Crystal, System, Method, Remark, Isotropic hyperfine parameter a(⁶⁹Ga) [MHz], "b(⁶⁹Ga) (axial hf term, A∥ = a + 2b) [MHz]"
wurtzite GaN, "N-Al pair (N_i–Al_Ga), charge 0, spin 1/2, about C1 symmetry, nucleus: Ga with 4 N at 1.91 to 1.96 Å, 4.42 Å from the atom with the most spin", r2SCAN on HSE06 geometries, the isotropic part lacks core polarization; in a test radical the isotropic part was over 25% off the all-electron value, 15.3, 1.55